DFT results

[r2SCAN+rVV10] supported Ni_4 cluster on NH2- and NH-covered β-Si3N4(10-10) (4.5 and 4.5 per nm², respectively), lowest form found, unreacted with the surface (remark: this method missed its lab check; an atom lies within the surface): energy per metal atom referenced to the bulk phase of the metal = 2.00 eV, per-atom atomization energy of the supported cluster, to free atoms and the bare surface = 2.85 eV
[HISS] interstitial O atom in the vicinity of the a-Al2O3/a-InGaZnO4 interface, 5.0 Å into the amorphous Al2O3 from interface 2, bonded to 2 Al + 1 O at charge 0, bonded to 3 Al at charge -2, Fermi level at the VBM of amorphous InGaZnO4, against O2 molecules (remark: one site in one model; its depth differs with its charge; not checked against measurements): formation energy, charge state -2 = 5.99 eV